Crystal	System	Method	Remark	Result
bare TiN(100) surface	ordered monolayer of the alcohol C10H5F17O (R-OH → RO* + ½ H2, R = 1H,1H,2H,2H-perfluorodecyl), grafting density 2.8 molecules/nm², 1 per simulation cell	r2SCAN+rVV10 on rev-vdW-DF2 geometries	not checked against measurements	monolayer formation energy per molecule from the uncoated substrate and the vapor (negative values favorable) -2.19 eV; work function of the surface without the monolayer 2.79 eV
unpassivated (001) face of β-Mo2N	ordered monolayer of the carboxylic acid C19H38O2 (R-COOH → RCOO* + ½ H2, R = octadecyl), grafting density 5.54 molecules/nm², 1 per simulation cell	BEEF-vdW on rev-vdW-DF2 geometries	not checked against measurements; r2SCAN+rVV10's magnetism here may be an artefact; the uncoated surface has a lower, rebuilt form	monolayer formation energy per molecule from the uncoated substrate and the vapor (negative values favorable) -2.98 eV
clean Rh(111)	ordered monolayer of the phosphonic acid C4H11O3P (R-PO(OH)2 → RPO3* + H2, R = butyl), grafting density 3.22 molecules/nm², 1 per simulation cell	optB88-vdW on rev-vdW-DF2 geometries	not checked against measurements	monolayer formation energy per molecule from the uncoated substrate and the vapor (negative values favorable) -1.37 eV
bare tetragonal SrTiO3(001), SrO-ended	ordered monolayer of the amine C12H27N (R-NH2 → RNH2*, R = dodecyl), grafting density 4.95 molecules/nm², 3 per simulation cell	r2SCAN+rVV10 on rev-vdW-DF2 geometries	not checked against measurements	monolayer formation energy per molecule from the uncoated substrate and the vapor (negative values favorable) -1.76 eV
clean θ-TaN(0001) (Ta-terminated)	ordered monolayer of the phosphonic acid C8H19O3P (R-PO(OH)2 → RPO3H* + ½ H2, R = octyl), grafting density 3.36 molecules/nm², 1 per simulation cell	rev-vdW-DF2	not checked against measurements; the uncoated surface has a lower, rebuilt form; a packing that reacted further is lower, so the layer may not last	monolayer formation energy per molecule from the uncoated substrate and the vapor (negative values favorable) -3.48 eV; monolayer formation energy per unit area from the uncoated surface and the gas (negative if favourable) -11.7 eV/nm²
clean Ta(110)	ordered monolayer of the amine C6H7N (R-NH2 → RNH2*, R = phenyl), grafting density 4.35 molecules/nm², 2 per simulation cell	optB88-vdW on rev-vdW-DF2 geometries	not checked against measurements; not every molecule is bonded to the surface; a ring has leant over, and binds through its carbons	monolayer formation energy per molecule from the uncoated substrate and the vapor (negative values favorable) -1.64 eV
bare tetragonal W2N(001), of the β-Mo2N type	ordered monolayer of the amine C8H19N (R-NH2 → RNH2*, R = octyl), 5.46 molecules per nm², 1 per cell	BEEF-vdW on rev-vdW-DF2 geometries	not checked against measurements; the uncoated surface has a lower, rebuilt form	monolayer formation energy per molecule from the uncoated substrate and the vapor (negative values favorable) -1.32 eV
bare rutile SnO2(110)	ordered monolayer of the sulfonic acid C18H38O3S (R-SO3H → RSO3* + H*, R = octadecyl, H* on a surface anion), 2.33 molecules per nm², 1 per cell	optB88-vdW on rev-vdW-DF2 geometries	not checked against measurements; sensitive to the slab's thickness	monolayer formation energy per molecule from the uncoated substrate and the vapor (negative values favorable) -5.05 eV